free-standing rutile (P42/mnm) TiO2(100) slab with 6 cation layers, 2×2 lateral cell, per face 1 × 3 O taken out and 1 × 2 N put in their place, per 54 Å² cell by r2SCAN+rVV10 (remark: not checked against measurements) → mean d(N–cation) of interior N with 3 cation neighbours 1.90 angstrom, mean Bader charge of N bound to 3 cations inside the film -1.38 e